{"formula": "orthorhombic CaZrO3(100) with a TaN(10-11) (P-62m) overlayer", "xc": "r²SCAN+rVV10", "shortest distance across [Å]": 1.92, "interface dipole [eV]": 0.842}
{"formula": "Fm-3m ZrN(100) on R-3c Ga2O3(01-12)", "xc": "r²SCAN+rVV10", "shortest distance across [Å]": 2.07, "interface dipole [eV]": -1.45}
{"formula": "tetragonal BaTe3(100) with a cubic TiN(100) overlayer", "xc": "r²SCAN+rVV10", "shortest distance across [Å]": 2.76, "interface dipole [eV]": -2.31}
{"formula": "cubic MnS(100) with a tetragonal CoPt(001) overlayer", "xc": "r²SCAN+rVV10", "shortest distance across [Å]": 2.48, "interface dipole [eV]": 1.37}
{"formula": "orthorhombic SrBi2Ta2O9(100) with an orthorhombic CaTiO3(010) overlayer", "xc": "r²SCAN+rVV10", "shortest distance across [Å]": 1.96, "interface dipole [eV]": -1.26}
{"formula": "rhombohedral Te4O9(0001) with a cubic YB12(111) overlayer", "xc": "r²SCAN+rVV10", "shortest distance across [Å]": 1.43, "interface dipole [eV]": 0.531}
{"formula": "high-temperature BaSiO3(001) with a body-centered cubic Na(110) overlayer", "xc": "r²SCAN+rVV10", "shortest distance across [Å]": 2.30, "interface dipole [eV]": 1.17}
{"formula": "P-3m1 Ta2C(01-11) on Ia-3 La2O3(110)", "xc": "r²SCAN+rVV10", "shortest distance across [Å]": 1.95, "interface dipole [eV]": 3.37}
{"formula": "P63/mmc Cd(0001) on P21 HfZrO4(102) [ferroelectric hafnia (210)]", "xc": "r²SCAN+rVV10", "shortest distance across [Å]": 2.32, "interface dipole [eV]": 0.162}
{"formula": "cubic perovskite SrMnO3(110) with a tetragonal TaRu(101) overlayer", "xc": "r²SCAN+rVV10", "shortest distance across [Å]": 1.82, "interface dipole [eV]": -0.881}
{"formula": "tetragonal Sr3SiO5(101) with a tetragonal TaTe4(100) overlayer", "xc": "r²SCAN+rVV10", "shortest distance across [Å]": 2.01, "interface dipole [eV]": 1.10}
{"formula": "hexagonal AlN(0001)A with an orthorhombic WTe2(001) overlayer", "xc": "r²SCAN+rVV10", "shortest distance across [Å]": 2.96}
{"formula": "I41/amd Sn(100) on Pnma Zr3N4(100)", "xc": "r²SCAN+rVV10", "shortest distance across [Å]": 2.13, "interface dipole [eV]": 0.544}
{"formula": "cubic ZrOS(110) with an orthorhombic perovskite SrRuO3(100) overlayer", "xc": "r²SCAN+rVV10", "shortest distance across [Å]": 2.16, "interface dipole [eV]": -0.911}
{"formula": "TiO2(101) (I4_1/amd) with an orthorhombic Mo2C(010) overlayer", "xc": "r²SCAN+rVV10", "shortest distance across [Å]": 1.99, "interface dipole [eV]": -0.939}
{"formula": "P63/mmc Zn(0001) on Pmn21 Ag3AsS4(010)", "xc": "r²SCAN+rVV10", "shortest distance across [Å]": 2.43, "interface dipole [eV]": -0.838}
{"formula": "P63/mmc Ru(10-10) on P-3m1 Ag2BaS2(10-11)", "xc": "r²SCAN+rVV10", "shortest distance across [Å]": 2.40, "interface dipole [eV]": 2.09}
{"formula": "cubic Ba2MgWO6(110) with a face-centered cubic Au(110) overlayer, coincidence cell 3", "xc": "r²SCAN+rVV10", "shortest distance across [Å]": 2.13, "interface dipole [eV]": 0.571}
{"formula": "Cmcm Y3Ge4(001) on R-3m NaInSe2(01-12)", "xc": "r²SCAN+rVV10", "shortest distance across [Å]": 2.72, "interface dipole [eV]": -2.05}
{"formula": "t-ZrO2(001) with an orthorhombic perovskite SrNbO3(010) overlayer, coincidence cell 2", "xc": "r²SCAN+rVV10", "shortest distance across [Å]": 2.09, "interface dipole [eV]": -1.96}
{"formula": "orthorhombic Zn2SnO4(010) [spinel (110)] with a cubic AcH2(110) overlayer", "xc": "r²SCAN+rVV10", "shortest distance across [Å]": 2.17, "interface dipole [eV]": -3.07}
{"formula": "tetragonal K2PtCl4(100) with a cubic NiAl(111) overlayer", "xc": "r²SCAN+rVV10", "shortest distance across [Å]": 2.18, "interface dipole [eV]": 1.89}
{"formula": "rhombohedral Te4O9(0001) with a hexagonal NbSe2(0001) overlayer", "xc": "r²SCAN+rVV10", "shortest distance across [Å]": 3.26, "interface dipole [eV]": 0.0629}
{"formula": "monoclinic InNbO4(110) with a trigonal TiSe2(0001) overlayer", "xc": "r²SCAN+rVV10", "shortest distance across [Å]": 2.95, "interface dipole [eV]": -0.365}